Computed values

RbLiTeCl<sub>6</sub>(11-20) surface (P312) (9.9 Å slab) was studied in HSE06 hybrid DFT, where its average nearest-neighbor distance ⟨d<sub>NN</sub>⟩ equals 2.458 Å, its vertical distance between the film's topmost and bottommost nuclei equals 11.86 Å and its minimum atomic pair distance r<sub>min</sub> equals 2.189 Å.